{"formula": "CrB-type YGe (1 1 0)", "case": "7.9 Å slab", "lab value": "bulk YGe (Cmcm): band gap = 0 eV (metallic, no gap)", "xc": "hybrid DFT (HSE06)", "calculated band gap [eV]": 0.00}